Computed values

According to LC-ωPBE-D3(BJ)/SMD//B3LYP-D4 with no outer waters, the aqueous conversion of [Ru(HO2)2(H2O)4]²⁺ (octahedral, singlet, ligand bound by 2 O, protonated at O ×2) to [Ru(HO2)2(H2O)4]²⁺ (octahedral, triplet, ligand bound by 2 O, protonated at O ×2) (ligand, in any protonation state: peroxide) (remark: not checked against measurements) has a standard Gibbs energy change at 25 °C of 5.8 kJ/mol. At the RPBE + transition-state theory with r²SCAN vibrations level, Ni on Al's site paired with one Al vacancy in Ni₂Al₃ (space group P3̄m1, No. 164) (remark: the same calculation in r2SCAN missed its lab check on diffusion in compounds; its lowest form is Ni vacancy plus 2 × Ni on Al's site; a lower path may exist) shows a log10 D_d ∥ c (defect diffusivity in cm²/s, T = 300 °C) of -13.8. According to r²SCAN on HSE06 geometries, a substitutional Pt impurity at the Zn site in B4 ZnO (charge +2, spin 1, about C3v symmetry, nucleus: Pt with 5 O at 2.00 to 2.03 Å, part of the defect and with the most spin) (remark: transition-metal guests' couplings missed their lab check; the ground state is unsure; the orbital term is left out, and may be large; in a test radical the isotropic part was over 25% off the all-electron value) has an axial component (A_∥ − A_iso)/2 of the ¹⁹⁵Pt hyperfine tensor of -238 MHz. According to r²SCAN+rVV10, a C atom (in C9H17HfN2O3; bonded to H, O and 2 C; one of 2 alike) of the adsorbed product of the step O-Hf(C5H5)(NMe2)2* + O3 → O-Hf(NMe2)2(C5H5O3)* (earlier: HfCp(NMe2)3 binds at O-H and loses NMe2 as HNMe2) on hydroxylated monoclinic HfO₂ (1̄11) facet with 2.3 terminal OH and 2.3 μ-OH groups per nm² (adsorbate coverage of 0.76 per nm²) (remark: the product may have lower forms) has a d_C-H of 1.09 angstrom, a d_C-O of 1.44 angstrom, a minimum bond distance r_min(C–C) of 1.51 angstrom, a length of the longest carbon–carbon bond of 1.57 angstrom and a z coordinate relative to the highest non-hydrogen atom of the slab without adsorbate of 2.6 angstrom. At the r2SCAN level, a free-standing 1.78 nm thick (101) film of MoSi₂ (space group I4/mmm, No. 139) (18-atomic-layer slab, both surfaces Si-terminated, unrelaxed spacing of 0.99 Å to the subsurface Mo layer, T = 300 K, transport along [010]) (remark: not checked against measurements) shows a G_ball/W (ΔE_F = -0.2 eV) of 9.74 G₀/nm, a G_ball/W (ΔE_F = -0.1 eV) of 8.34 G₀/nm, a G_ball/W (ΔE_F = +0.1 eV) of 7.74 G₀/nm and a G_ball/W (ΔE_F = +0.2 eV) of 6.72 G₀/nm. According to r²SCAN + Boltzmann transport with a constant relaxation time, YPd₂O₄ (space group I4₁/a, No. 88) (DFT-r2SCAN optimised crystal structure) (remark: this method missed its lab check on Hall coefficients for a constant mean free path; the mean Hall coefficient's sign depends on the scattering that is assumed; so anisotropic that a polycrystal's value can lie far from the mean; numerically unsure, as it hardly conducts in one direction) has a weak-field ordinary Hall coefficient at 295 K with the magnetic field along the a axis of -4.62 ×10⁻¹⁰ m³/C, a low-field ordinary Hall coefficient R_H at 295 K for B ∥ c of 0.502 ×10⁻¹⁰ m³/C and an ordinary R_H at 295 K (low-field limit, directional average, negative if electron-like) of -2.92 ×10⁻¹⁰ m³/C. According to TASK, an O-vacancy center plus extra F in the near-interface region of the Al₂O₃/Si(001) structure (0.2 Å into the amorphous Al2O3 from interface 1, the upper (001) face of Si against Al2O3) (remark: one site in one model; one charge is only metastable; the same calculation in HSE06 missed its lab check) has an ε(+1/0) − E_VBM, Si of 1.09 eV. According to harmonic transition-state theory on r²SCAN+rVV10//rev-vdW-DF2, the reaction BHN(CH3)2* → BN(CH3)2* + H* on Mo(111) (remark: the same calculation in rev-vdW-DF2 missed its lab check on barriers) has a decadic logarithm of the forward rate coefficient in s⁻¹ at 200 °C of 11.5, a decadic logarithm of the forward rate coefficient in s⁻¹ at 300 °C of 11.8, a decadic logarithm of the forward rate coefficient in s⁻¹ at 400 °C of 12.0 and a log10 of the site-normalized backward rate constant in s⁻¹ at unit coverages, 300 °C of 9.7. At the r2SCAN level, a substitutional P impurity at the Si site next to a H interstitial in 4H-SiC (4H polytype, charge 0, Cs symmetry, local vibrational mode: the 5th highest of 5, mostly of atoms other than the defect's H and P, in a phonon gap) (remark: its lab check passed, but had no case like this) shows a harmonic frequency ω of 650 cm⁻¹. At the r²SCAN+rVV10 on rescaled rev-vdW-DF2 geometries level, the ScSi(010) slab with one Cl atom substituted at the Si site 2.1 Å below its Sc-terminated surface (axes c < a < b) (remark: the same calculation in rev-vdW-DF2 missed its lab check on pure metals; run without spin, though it may be magnetic; reference state: run without spin, though it may be magnetic) shows an energy of segregation from the corresponding site 5.4 Å deep to this site (negative if favorable) of -0.33 eV. At the a collision-limit estimate on ωB97M-V//PBE0-D3(BJ) level, the gas-phase reaction Pt(CO)3(PMe3) → Pt(CO)3 + PMe3 (remark: not checked against measurements) shows a log10(k∞,max/s⁻¹) at 200 °C of 6.8, a log10(k∞,max/s⁻¹) at 300 °C of 8.9 and a log10(k∞,max/s⁻¹) at 400 °C of 10.3. According to r²SCAN+rVV10, wurtzite AlN with 16.7% Gd on the cation sublattice ((0001) film, in-plane biaxial strain +1%, a single quasi-random Al₄₀Gd₈N₄₈ configuration, best (lowest) unconstrained path found for reversing P in 48 f.u.) (remark: 4f levels left out) has a volume per cation site at the transition state of 23.53 Å³, a c/a ratio in the transition-state geometry of 1.569 and a computed band gap (at the transition state) of 3.25 eV. According to r²SCAN+rVV10, TiCl₄ on the Si₀.₅Ge₀.₅(100) surface bearing OH on Si and H on Ge of every dimer in the alternate-side configuration (associative (non-dissociative) adsorption at 0.82 nm⁻²) (remark: one random arrangement of the alloy) has a Bader net charge on the adsorbed molecule or its fragments of -0.09 e and an E_vac(after adsorption) − E_vac(before adsorption) of 0.68 eV. At the r²SCAN+rVV10 level, the reaction MoO2Cl2 → MoO2Cl2* (in which the surface's O-Si bond parts) at a full inhibitor layer of aniline (bound by aniline → C6H6N* + H*; 1.4 per nm²), less one molecule per cell, on dehydrated a-SiO₂ (1.4 free OH nm⁻², strained and exposed Si) (1.45 nm² surface unit cell) (remark: not checked against measurements; one patch of a glass that a learned potential made; the slab has a lower form) shows an adsorbed-product state energy with respect to the isolated reactants of -2.13 eV. At the DD-PBE0 level, an additional H2O unit in noncrystalline InGaZnO₄ (present as the molecule or as two hydroxyl species) (mean of void-adjacent sites) (remark: a learned potential made the glass; not checked against measurements, and a related check on crystals missed) shows a dissociation energy ΔE_diss (intact molecule → two hydroxyls) of -0.35 eV. At the ωB97M-V/SMD//B3LYP-D4 level, transition state 2 for aqueous-phase rupture of the Si–O bond by HF plus H₃O⁺ in a Si(OH)₃-OSi(OH)F₂ cluster representing SiO₂ (3 further explicit waters, etchant at 1 mol/L, its parts already together, associative path; at this point: H transfer) shows a Si-O Wiberg bond order (bond to the leaving group) of 0.55, an intrinsic atomic orbital partial charge on the central silicon atom of 1.95 e and an IAO charge on the leaving O of -1.04 e. At the r²SCAN+rVV10 level, Sb6/MoS₂ monolayer, freestanding, with 1 in 16 top S atoms vacant (prior to any reaction with the substrate) (remark: this method missed its lab check; only one of the forms has an atom in the vacancy; the flat form isn't level) shows an energy of the heaped or upright form less the flat-lying form of -3.64 eV. According to ωB97X-D3(BJ), gaseous AlCl(NMe2) (name: chloro(dimethylamido)aluminium) has a Hirshfeld charge q(Al) of 0.41 e, a Hirshfeld charge q(Cl) of -0.23 e, a Hirshfeld charge of the dimethylamido group of -0.18 e, an unpaired spin population on aluminum from Hirshfeld analysis of 0.81, an unpaired spin population on chlorine from Hirshfeld analysis of 0.09 and a sum of Hirshfeld atomic spin populations over the dimethylamido ligand of 0.09. At the HSE06-D3(BJ)//r²SCAN+rVV10 with a CCSD(T) cluster correction level, the reaction AsCl3(g) → AsCl2* + Cl* (dissociative adsorption) at two bonded surface atoms (bare Si and bare Si) on otherwise H-covered Si(110) (1.25 nm² cell) (remark: not checked against measurements) shows a precursor-state adsorption energy before reaction (negative = bound) of -0.53 eV and a reaction energy relative to the separated reactants of -3.34 eV. According to HSE06 on r²SCAN+rVV10 geometries, polar orthorhombic (Pca21) HfO2 with Sr on 3.12% of the cation sites and compensating vacancies on 1.56% of the O sites (clamped to the polar phase's (111) plane at +3% biaxial strain, in its own lowest orientation, one quasi-random Hf31SrO63 cell) (remark: not checked against measurements) has a HOMO energy relative to the polar Pca2_1 film, anion-aligned of 0.00 eV and a CBM relative to the polar Pca21 film's CBM, anion-aligned of 0.00 eV. According to scalar-relativistic r²SCAN, an isolated system of one neutral argon atom and one neutral titanium atom (most stable electronic state found within the spin-unrestricted approach) has a difference between the numbers of majority- and minority-spin electrons at 1.1 Å of 6, a difference between the numbers of majority- and minority-spin electrons at 1.2 Å of 2, a difference between the numbers of majority- and minority-spin electrons at 1.3 Å of 2, a difference between the numbers of majority- and minority-spin electrons at 1.4 Å of 2, a difference between the numbers of majority- and minority-spin electrons at 1.5 Å of 2 and a difference between the numbers of majority- and minority-spin electrons at 1.6 Å of 2. At the HSE06 on r²SCAN+rVV10 geometries level, a proton bound to O at the 180° domain wall on (100) in tetragonal PbTiO3 (coherently strained on SrTiO₃, defect in the +1 charge state at (0, 0.5, 0.5) of the non-polar reference cell, areal defect density on the wall 1/65 Å⁻², flat-wall migration) (remark: not checked against measurements; may not be converged with the cell's length) shows a total barrier to moving the same area of domain wall with no defect present of 0.402 eV. At the LAK level, YMo₆Se₈ (space group R3̄, No. 148) (DFT-r2SCAN optimised crystal structure) shows a ⟨v_F⟩ of 1.50 ×10⁵ m/s. At the r²SCAN+rVV10 level, a C atom (in C4H4S; bonded to H and C, and to 3 Co of the surface) of reacted thiophene (rearranged) on Co(0001) (clean surface) (adsorbate coverage of 1.19 per nm²) (remark: other products may be lower) shows a d_C-H of 1.13 angstrom, a d_C-C of 1.41 angstrom, a shortest C(adsorbate)–Co(surface) bond length of 1.96 angstrom, a d_max(C–Co_surf) of 2.06 angstrom and a z coordinate relative to the highest non-hydrogen atom of the slab without adsorbate of 1.5 angstrom.